## FeTa3O6F6 (space group P-1)
r2SCAN results
shear modulus μ: 46 GPa
modulus of elasticity: 87 GPa

## Ge2Mn3SnTi3 (space group P-62m, No. 189), double counting: fixed, bands: r2scan, kelvin: 600
r²SCAN+DMFT at 600 K with a fixed double counting results
share of the density of states projected onto magnetic ions at the poorer gap edge in dynamical mean-field theory (0 if there is no gap or a wide band sets it): 0.00 %

## Ir3O20Ru2Si2Ti3 (space group Cmm2, No. 35)
r²SCAN+U results
E_compound − E_competing phases: 67 meV per atom
D(E_F): 0.16 per eV per atom

## BaCuCl4 (space group Cmc21)
r²SCAN+rVV10 results
enthalpy of formation: -1.88 eV per atom

## F6NiSr (space group R-3, No. 148)
r2SCAN results
calculated electronic band gap: 2.41 eV

## Al4PtRh3 (space group P4/mmm, No. 123), (112) face
r2SCAN results
surface energy σ: 1.59 J m⁻²

## manganese dioxide (MnO2) (space group Pbcn, No. 60)
r2SCAN results
crystal density: 5.33 g/cm3
E_compound − E_competing phases: 16 meV per atom
cohesion energy: 4.96 eV per atom
measured: MnO2 (phase not stated): cohesive energy 4.5 eV per atom; MnO2 (pyrolusite (β), P42/mnm): density 5.06 g/cm³ (pure material)

## Ag4P3 (space group P-1, No. 2)
r²SCAN+rVV10 results
volume: 18.0 Å³/atom